Calculated properties

Within DFT (r2SCAN), B at the Ru(0001)/TiN(111) coincidence interface with Ti-terminated TiN (one solute atom per 1.01 nm², matched at 16:13 surface cells, rotated by 13.9°, TiN strained by 0.3% and 0.3%) (remark: not checked against measurements; an idealized interface, with no sites tried inside the TiN; the conductor would break within itself first) is found to have an energy to move a solute from an interstitial site in bulk Ru to the TiN fracture surface (negative if bound) of -0.28 eV.
Within DFT (r2SCAN), C at the Σ13 (31-40) symmetric tilt grain boundary about [0001] in hcp Ru (one solute atom per 0.83 nm²) (remark: not checked against measurements; the host has moments that may be an artifact) is found to have a free-surface segregation energy, ΔE_seg^FS, relative to interstitial solute in bulk Ru, for the lowest-energy site on either fracture surface (negative = segregation favored) of -1.62 eV.
B at the coincidence interface of Ru(0001) with N-terminated WC-type TaN(0001) (one solute atom per 1.01 nm², matched at 16:13 surface cells, rotated by 13.9°, TaN strained by 2.2% and 2.2%) was studied in DFT (r2SCAN) (remark: not checked against measurements; an idealized interface, with no sites tried inside the TaN; the fracture surfaces are metastable), where its energy to move a solute from an interstitial site in bulk Ru to the TaN fracture surface (negative if bound) equals -2.37 eV.